crystal  space group  system  theory  outward displacement from the bulk position normal to the vicinal surface [angstrom]  average relative bond-length change Δd/d_bulk [%]  ε_d − E_F (occupied states only) [eV]  atomic moment μ_at [μB]
Co  P63/mmc  [-12-10] step (for a miscut toward (0001)) on the (10-11) surface, unreconstructed, terrace ending in a close pair of planes, one layer high, from the vicinal (20-23) surface with terraces 10.0 Å wide, lowest-energy edge termination in PBEsol, whose least coordinated atom is Co with 7 neighbours, for the Co atom with 11 neighbours within 2.92 Å  PBEsol  0.04  -0.2  -2.12  1.56